Calculated properties

With DFT-r2SCAN, we obtain for the point defect Nb_V in vanadium aluminium carbide (space group P6_3/mmc, No. 194) a local magnetic moment on Nb of 0 μB, a relaxation volume ΔV_rel of 6.1 Å3, a nearest Nb–C separation of 2.12 Å and a nearest Nb–Al separation of 2.74 Å.